Calculated properties

crystal; symmetry; theory; resistivity × MFP, worst axis [×10⁻¹⁶ Ω m²]
BiRhY; P-62m; DFT (r2SCAN); 40.0
Zr6FeCo; Amm2; DFT (r2SCAN); 42.9
AgNiLa; Cmcm; DFT (r2SCAN); 15.2
IrZrY; Pnma; DFT (r2SCAN); 29.8